1. rhombohedral RbSmTe2 (#166), (11-20) surface, 4.6 Å film: DFT-PBEsol ⟨dNN⟩ 3.158 Å, height difference between the highest and lowest nuclei in the film 2.614 Å, shortest interatomic distance 3.002 Å
2. rutile TiO2 (P42/mnm), (110) surface, 9.6 Å film: DFT (LDA) ⟨dNN⟩ 1.866 Å, height difference between the highest and lowest nuclei in the film 8.838 Å, shortest interatomic distance 1.810 Å